DFT results

* Ag₂TiMoO₆ [P4/mmm]: PBE (remark: doubtful) density of states N(E) averaged over approximately E_F ± 0.2 eV 0.148 states/eV per atom